intermetallic Sr3PtSn3 (P-1), Na_Sr defect (15-fold site), 1-in-12 replacement by PET-OMat-S (machine-learned potential) => substitutional energy 1.20 eV